DFT results

Crystal  Symmetry  Method  Calculated E$_{gap}$ [eV]
Cr$_5$Rh  P4/mmm, tetragonal  r2SCAN  0.00
ScF3  R-3c  r2SCAN  7.08